[DFT-r2SCAN] Co3Ge2Sb (space group P6/mmm), (0001) surface, slab: large: r²SCAN adsorption energy of H = -0.91 eV, r²SCAN adsorption energy of Cl = -1.30 eV, difference in adsorption energies (H minus Cl) at the r²SCAN level = 0.39 eV